Calculated properties

HSE run on rutile SnO2, Hg substituting for Sn (Hg_Sn), charge 0, spin 1, about D2h symmetry, nucleus: Sn with 6 O at 2.04 to 2.07 Å, 3.75 Å from the atom with the most spin, mean of 4 alike (remark: the isotropic part lacks core polarization) finished: isotropic ¹¹⁹Sn hyperfine coupling constant A_iso = 40.6 MHz, ¹¹⁹Sn dipolar hyperfine coupling T (A∥ = a_iso + 2T) = -2.26 MHz